First-principles data

* EtI adsorbed on bare monoclinic WO3(001), coverage 0.92 per nm², intact: RPBE-D3//r2SCAN+rVV10 (remark: not checked against measurements) binding energy to the surface (negative if bound) -0.69 eV